Simulation summary

r²SCAN+rVV10 predicts that the (111) surface of Ca4ZrN4 (space group P-1) has a surface energy of 1.36 J/m².